Calculated properties

Task: estimate the LAK on r2SCAN geometries result for a Zn atom (bonded to 3 O; to 4 O without the defect; 2.92 Å from the defect) at an O vacancy (charge 0; the missing O was bonded to 1 In and 2 Zn; nearest metals In at 1.7 Å, Zn at 1.7 Å, Zn at 2.9 Å, Ga at 3.1 Å and Ga at 3.3 Å) in InGaZnO₄ in a low-density amorphous state at 5.24 g/cm³ (remark: such values missed their lab check; a learned potential made the glass).
Answer: QCC C_Q for Zn-67 53.2 MHz